Formula; Space group; System; Functional; Remark; Result
trigonal GaAlB₂N₄; P3m1, no. 156; external pressure of 4 GPa; r2SCAN+rVV10; -; average DOS within approximately ±0.2 eV of the Fermi level 0.336 states/eV per atom
trigonal SbAl₂P₃; P3m1, no. 156; -; PBE+D3(BJ); -; average DOS within approximately ±0.2 eV of the Fermi level 0.271 states/eV per atom
cubic HfW; Pm3̄m, no. 221; +1.6% (110) biaxial strain; LDA (VWN); -; "average DOS within approximately ±0.2 eV of the Fermi level 1.571 states/eV per atom; average band velocity magnitude at E_F 4.983 10⁵ m/s"
tetragonal TiTaRuCo; P4mm, no. 99; -; DFT-PBE; doubtful; average DOS within approximately ±0.2 eV of the Fermi level 0.689 states/eV per atom
trigonal NbWS₃Se; P3m1, no. 156; -2.4% (0001) biaxial strain; rev-vdW-DF2; doubtful: the average over energy may be far from the value at the Fermi level itself, and can even change the other way; average DOS within approximately ±0.2 eV of the Fermi level 0.437 states/eV per atom
orthorhombic SnAl₂; Immm, no. 71; +1.6% equibiaxial strain in (010), other strain components zero; PBE+SOC; -; "average DOS within approximately ±0.2 eV of the Fermi level 0.460 states/eV per atom; average band velocity magnitude at E_F 13.67 10⁵ m/s"
Ta₂SiS₂; -; two-dimensional (2D) nanosheet; PBE+rVV10L; -; average DOS within approximately ±0.2 eV of the Fermi level 0.347 states/eV per atom
Si5C3; Pm; +2% uniaxial strain along [100]; rev-vdW-DF2; -; "average DOS within approximately ±0.2 eV of the Fermi level 0.133 states/eV per atom; E(ε) − E(0) 4.637 meV atom⁻¹; stress along the uniaxial loading direction (positive for tension) 5.665 GPa"